According to GGA-PBE, CsRuP (cesium ruthenium phosphide) [P4/nmm] has a ρ of 4.31 g/cm^3, a decomposition energy ΔE<sub>d</sub> (compound minus competing phases) of -31 meV per atom, an energy of cohesion of 4.21 eV per atom and a DOS at E<sub>F</sub> of 0.70 per eV per atom.

According to r2SCAN meta-GGA, intermetallic YMgAg [P-62m] has a ρ of 5.21 g/cm^3, a decomposition energy ΔE<sub>d</sub> (compound minus competing phases) of -39 meV per atom, an energy of cohesion of 3.19 eV per atom and a DOS at E<sub>F</sub> of 0.79 per eV per atom.

At the r2SCAN meta-GGA level, intermetallic Mn<sub>2</sub>Fe<sub>2</sub>RhZn [P4/nmm] shows a ρ of 8.20 g/cm^3, a decomposition energy ΔE<sub>d</sub> (compound minus competing phases) of 69 meV per atom, an energy of cohesion of 3.95 eV per atom and a DOS at E<sub>F</sub> of 0.51 per eV per atom.

At the GGA-PBEsol level, Pb<sub>7</sub>Te<sub>6</sub>I<sub>2</sub> [P1] shows a ρ of 7.62 g/cm^3.